formula, space group, method, formation energy per atom [eV/atom], experiment
LiGe3SbTe5, #160, DFT-r2SCAN, -0.2, -
Sr2CaWO6, #87, r²SCAN+rVV10, -3.1, -
NiO2, #166, r²SCAN+U, -0.7, -
Ni3IrSi4, #6, DFT-r2SCAN, -0.5, -
FeCoNi3, #63, DFT-r2SCAN, -0.1, -
HgAu2GeTe2Se2, C2, r²SCAN+rVV10, -0.1, -
Cu2InGaTe4, #82, r²SCAN+rVV10, -0.3, -
Sc5Hf3N8, #166, DFT-r2SCAN, -2.2, -
ScIrIn5, #123, DFT-r2SCAN, -0.4, -
antiperovskite Mn3InN, #221, DFT-r2SCAN, -0.3, -
OsSi2, Cmce, r²SCAN+rVV10, -0.5, "formation enthalpy -24.6 kcal/mol, or -0.356 eV/atom (298 K)"
Ta5Ga2C3, R-3m, DFT-PBEsol, -0.6, -
Sr3Ag2Ge3, #63, DFT-r2SCAN, -0.5, -
Mg4ZnSe5, #4, r²SCAN+rVV10, -1.3, -
In7AlSb8, #216, HSE06+D3, -0.1, -
LuY3In4(AsO4)8, #121, B3LYP, -2.0, -
Zn3TeSe2, #9, HSE06+D3, -0.7, -
LiV3O8, P21/m, DFT-r2SCAN, -2.5, -
Zr6Tl2O, Fm-3m, DFT-r2SCAN, -0.7, -
Ga2AlAsTe3, #9, r²SCAN+rVV10, -0.4, -
D022 HfAl3, #139, r²SCAN+rVV10, -0.4, -
Mg3ZnTe4, P-43m, HSEsol, -0.9, -
YbZn2As2, #164, DFT-r2SCAN, -0.8, -
CaMgNi4, #216, DFT-r2SCAN, -0.1, -